First-principles data

Q: What does r2SCAN+rVV10 give for a neutral In atom on Si's site in clean Si(001)-2×1 with +1.5% in-plane biaxial strain (in-plane supercell area 2.44 nm²) (remark: a bare dimer is flat rather than buckled in some state; includes a rearrangement of the surface; on this stretched face a flat dimer may be lower)?
A: The mean length of the In atom's bonds to the host (in the second atomic layer) is 2.67 Å, the mean length of the In atom's bonds to the host (in the third atomic layer (under a dimer row)) is 2.79 Å and the mean length of the In atom's bonds to the host (in the fourth atomic layer (under a dimer row)) is 2.72 Å.